BaBiAsB2O7 in R3 by r²SCAN+D3(BJ)-ATM (remark: doubtful: the cell and its end members may not have kept one structure) => energy of mixing from BaAs2B2O7 and BaBi2B2O7 in the R32 structure -5.319 meV/atom